{"compound": "Ba3PbTi2Nb2O12", "space_group": "I4mm, No. 107", "method": "PBEsol", "formation energy [eV per atom]": -2.9}
{"compound": "CaMg2S3", "space_group": "Immm, No. 71", "method": "SCAN+rVV10", "remark": "doubtful: it includes the strain energy of another functional's geometry", "formation energy [eV per atom]": -2.0}
{"compound": "SrSbO2Cl", "space_group": "P21/m, No. 11", "method": "PBEsol", "formation energy [eV per atom]": -2.1}
{"compound": "Hf4NiGe4", "space_group": "C2/m, No. 12", "method": "r2SCAN", "formation energy [eV per atom]": -0.7}
{"compound": "CuAlSeTe", "space_group": "Cc, No. 9", "method": "PBEsol", "formation energy [eV per atom]": -0.4}
{"compound": "Au2Ag8In", "space_group": "C2/m, No. 12", "method": "SOGGA", "remark": "doubtful: it includes the strain energy of another functional's geometry", "formation energy [eV per atom]": 0.0}
{"compound": "FeSi2", "space_group": "Cmce", "method": "PET-OMat-S (machine-learned potential)", "formation energy [eV per atom]": -0.4, "observed": "formation enthalpy = -0.2804 eV/atom (beta-lebanite)"}
{"compound": "La8Al2Ge", "space_group": "C2/m, No. 12", "method": "HSE06", "remark": "doubtful: it includes the strain energy of another functional's geometry", "formation energy [eV per atom]": -0.3}
{"compound": "WTi3Mo2C6", "space_group": "C2/m, No. 12", "method": "PBEsol", "formation energy [eV per atom]": -0.5}
{"compound": "MnRu3", "space_group": "Pmmn", "method": "PBEsol", "formation energy [eV per atom]": 0.0}
{"compound": "ThAu2Si2", "space_group": "I4/mmm", "method": "PET-OMat-S (machine-learned potential)", "formation energy [eV per atom]": -0.6}
{"compound": "Hf5TaC6", "space_group": "C2/m, No. 12", "method": "HSE06", "remark": "doubtful: it includes the strain energy of another functional's geometry", "formation energy [eV per atom]": -1.0}